Computed values

With HSE06 hybrid DFT, we obtain for the C–vacancy complex (CO–VO) in alpha-Al2O3 in R-3c (charge -1, spin 1/2, about C1 symmetry, nucleus: O with 4 Al at 1.86 to 1.97 Å, 1.97 Å from the atom with the most spin) a PAW-sphere p spin population of the atom of 0.019 electrons.

Calculations on the C–H complex (C_O–H_i) in alpha-quartz SiO2 in P3221 (charge 0, spin 1/2, about C1 symmetry, nucleus: O with 2 Si at 1.61 to 1.62 Å, 2.79 Å from the atom with the most spin) with HSE06 hybrid DFT yield a PAW-sphere p spin population of the atom of 0.015 electrons.

Calculations on interstitial N in β-Si3N4 in P63/m (charge +2, spin 1/2, about Cs symmetry, nucleus: N with 3 Si at 1.68 to 1.76 Å, 3.35 Å from the atom with the most spin, mean of 2 alike) with HSE06 hybrid DFT yield a PAW-sphere p spin population of the atom of 0.017 electrons.

Calculations on a P-on-O substitution (PO) in monoclinic HfO2 (charge +2, spin 1/2, on the O site with 3 Hf at a mean 2.08 Å, about C1 symmetry, nucleus: O with 3 Hf at 2.07 to 2.17 Å and 1 P at 2.36 Å, 2.36 Å from the atom with the most spin) with HSE06 hybrid DFT (remark: this charge is never the stable one) yield a PAW-sphere p spin population of the atom of 0.041 electrons.